First-principles data

Rh3Ir2O7 in P3; r2SCAN meta-GGA; B$_{0}$: 215 GPa